Computed values

DFT (r2SCAN) gives beta-gallium oxide a calculated V(dE_g/dV) of -8.12 eV, a pressure derivative of the band gap of 44.8 meV per GPa and a calculated derivative of the smallest direct bandgap with respect to ln V of -8.30 eV.
DFT (r2SCAN) gives intermetallic FeCoNi2 (space group P4/mmm, No. 123) a mean formation energy of a set of vacancies of 1.95 eV.
r2SCAN+rVV10 predicts that Na2MnO3 (sodium manganese oxide) (space group C2/m, No. 12) has a density of 4.06 g/cm³, an energy relative to the most stable decomposition products of -79 meV per atom and a cohesive energy (E_coh) of 4.42 eV/atom.
DFT (r2SCAN) gives the (130) surface of Ti6SiC4 (space group Cmcm) (remark: on (130), O next to Ti, H to C) a r2SCAN final-state (FS) energy of H2O split into neighbouring adsorbates of -2.52 eV.
r2SCAN+U predicts that Fe4Ga2O9 (iron gallium oxide) (space group Cc, No. 9) has a G of 94 GPa and a Young's modulus E of 247 GPa.
RPBE predicts that the (100) surface of Pd17Se15 (space group Pm-3m) has a ΔE_H (RPBE) of 0.09 eV, a RPBE adsorption energy of OH of 0.78 eV and a RPBE ΔΔE_ads (H − OH) of -0.69 eV.
DFT (r2SCAN) gives intermetallic Sc5Co2Ir (space group I4/mcm, No. 140) a calculated bandgap energy of 0.0 eV.
DFT (r2SCAN) gives Cs8K8Pb15OsCl48 (space group P1) a density of 3.98 g/cm³, an energy relative to the most stable decomposition products of 46 meV per atom and a cohesive energy (E_coh) of 3.26 eV/atom.
DFT (r2SCAN) predicts that the (001) surface of Cu2ZnSiTeS3 (space group Cm) has a surface energy γ of 0.4 J/m^2.
DFT (r2SCAN) gives the (102) surface of kesterite Cu2ZnSiS4 (space group I-4) (remark: may be polar) a surface energy γ of 0.7 J/m^2.
r2SCAN+rVV10 predicts that hexagonal WSi2 (space group P6222) has a ΔHf of -0.3 eV/atom. Measurements on WSi2 (MoSi2-type, C11b, I4/mmm) find a formation enthalpy of -92 kJ/mol (298 K).
RPBE gives the (011) face of Pd13B2 (palladium boride) (space group P-1, No. 2) a surface energy γ of 1.2 J/m^2.
RPBE predicts that an intermetallic Na2Au(001) slab (space group I4/mcm, No. 140) (slab: large) (remark: relaxed again to a volume 10% larger than its try's) has a ΔE_Cl (RPBE) of -2.12 eV.
DFT (r2SCAN) gives an intermetallic Ba2PtCu(0001) slab (space group P6_3/mmc, No. 194) a non-dissociative N2 adsorption energy with the r2SCAN functional of -0.30 eV.
r2SCAN+U predicts that the neutral O vacancy (V_O) in double perovskite Ca2CrTaO6 has a change in total supercell magnetisation on introducing a vacancy of 0.00 Bohr magnetons.
rev-vdW-DF2 predicts that ScHBr2 (space group P6_3/mmc, No. 194) has a mean atomic volume of 19 Å3/atom.